{"formula": "NbTe2", "case": "sheet", "xc": "LDA+SOC", "density of states within about 0.2 eV of the Fermi energy [states/eV per atom]": 1.148}
{"formula": "CoCu", "sg": "P4/mmm, tetragonal", "xc": "WC", "density of states within about 0.4 eV of the Fermi energy [states/eV per atom]": 1.079, "spin polarization around the Fermi energy [%]": -67.53, "highest spin magnetic moment among all atomic sites [Bohr magnetons]": 1.654}
{"formula": "baddeleyite-type titanium dioxide", "sg": "P2_1/c, monoclinic", "case": "[001], [010] shear strain component = +4.5%", "measured": "unstrained TiO2 (phase not stated): band gap 3.2 eV (pure)", "xc": "PBE", "theoretical E_gap [eV]": 2.38}
{"formula": "MnVO4", "sg": "Pmn2_1, orthorhombic", "case": "[100], [001] shear strain component = +4.5%", "xc": "HSE06", "highest spin magnetic moment among all atomic sites [Bohr magnetons]": 2.688}